First-principles data

Compound, Case, Theory, Remark, "ε(+1/-1) − E_VBM, 4H-SiC [eV]"
O on C's site with added H near the interface of SiO2 on 4H-SiC(11-20), 2.5 Å into the 4H-SiC from interface 1, DFT (r2SCAN), one site in one model; the same calculation in HSE06 missed its lab check, 2.27